Calculated properties

- CsAlI4 [P6222]: DFT-PBE density 2.63 g/cm³, energy above competing phases 16 meV/atom, cohesive energy 2.60 eV/atom
- Cr1 Cu1 O3 [Pnma, no. 62]: r2SCAN+U density 5.88 g/cm³, states at Fermi level 0.494 per eV per atom
- O6 Pb3 W1 [Pc, no. 7]: DFT-r2SCAN density 9.19 g/cm³, energy above competing phases 30 meV/atom, cohesive energy 5.07 eV/atom
- O2 Si1 [R32, no. 155]: DFT-r2SCAN density 1.74 g/cm³, energy above competing phases 63 meV/atom, cohesive energy 6.41 eV/atom [observed: O2 Si1 (amorphous, fused quartz): density = 2200 kg/m³ (298 K); O2 Si1 (quartz, P3121): cohesive energy = 434 kcal/mol]
- Mg10 Sb2 Si2 Te3 [C2, no. 5]: DFT-PBE density 3.14 g/cm³, energy above competing phases 45 meV/atom, cohesive energy 2.60 eV/atom
- AcSiO2N [C2]: DFT-r2SCAN density 6.54 g/cm³, cohesive energy 6.45 eV/atom
- Br4 Hg1 [I4/m, no. 87]: r2SCAN+D4 density 5.60 g/cm³, energy above competing phases 266 meV/atom, states at Fermi level 0.43 per eV per atom
- ScNbO3 [R32]: DFT-r2SCAN density 5.23 g/cm³, energy above competing phases 219 meV/atom, cohesive energy 6.83 eV/atom, states at Fermi level 0.18 per eV per atom
- Al1 La1 Pt1 Si2 [I4mm, no. 107]: DFT-r2SCAN density 7.27 g/cm³, cohesive energy 5.39 eV/atom, states at Fermi level 0.34 per eV per atom
- Li1 Te2 Y1 [Pnma, no. 62]: DFT-r2SCAN density 5.02 g/cm³, cohesive energy 4.08 eV/atom
- OsO2 [P21]: DFT-PBEsol density 11.95 g/cm³, states at Fermi level 0.53 per eV per atom [observed: OsO2 (phase not stated): density = 11.4 g/cm³ (tetragonal)]
- As1 Cs2 Rb1 [P63/mmc, no. 194]: r2SCAN+rVV10 density 3.95 g/cm³, energy above competing phases -2 meV/atom, cohesive energy 1.82 eV/atom
- Co1 O6 Sb1 Sr2 [R-3, no. 148], non-spin-polarized: DFT-r2SCAN density 6.37 g/cm³, cohesive energy 4.99 eV/atom
- Cu1 Li1 Na2 Se2 [Ibam, no. 72]: DFT-PBE density 3.85 g/cm³, energy above competing phases 15 meV/atom, cohesive energy 2.98 eV/atom
- Lu2 Ni3 Si5 [Ibam, no. 72]: DFT-PBE density 7.53 g/cm³, energy above competing phases -8 meV/atom, cohesive energy 5.28 eV/atom, states at Fermi level 0.26 per eV per atom
- ZrTi [P6/mmm]: DFT-r2SCAN density 5.62 g/cm³, energy above competing phases 47 meV/atom, cohesive energy 5.14 eV/atom, states at Fermi level 0.79 per eV per atom
- Fe1 La1 O6 Sr1 Tc1 [P21, no. 4]: DFT-r2SCAN density 6.42 g/cm³, cohesive energy 5.97 eV/atom
- Cd1 Mn3 O4 [Pm-3m, no. 221]: r2SCAN+U density 6.12 g/cm³, energy above competing phases 39 meV/atom
- Ag3 Au1 P6 [P-1, no. 2]: DFT-r2SCAN density 6.03 g/cm³, energy above competing phases 2 meV/atom, cohesive energy 3.31 eV/atom
- B3 Co2 Ni4 [I4/mcm, no. 140]: DFT-r2SCAN density 8.29 g/cm³, energy above competing phases 13 meV/atom, cohesive energy 5.42 eV/atom, states at Fermi level 0.49 per eV per atom
- Ga2 Pa1 [I41/amd, no. 141]: DFT-r2SCAN density 9.80 g/cm³, energy above competing phases 29 meV/atom, cohesive energy 4.41 eV/atom, states at Fermi level 0.77 per eV per atom
- Ca2YH7 [Immm]: DFT-PBE density 2.59 g/cm³, energy above competing phases 36 meV/atom, cohesive energy 2.94 eV/atom, states at Fermi level 0.01 per eV per atom
- Br1 Cs1 Hg1 O1 [Cmcm, no. 63]: r2SCAN+rVV10 density 6.21 g/cm³, energy above competing phases 40 meV/atom, cohesive energy 2.68 eV/atom
- Si1 Tc1 Ti1 [P4/nmm, no. 129]: DFT-r2SCAN density 6.38 g/cm³, energy above competing phases 384 meV/atom, cohesive energy 5.72 eV/atom, states at Fermi level 1.10 per eV per atom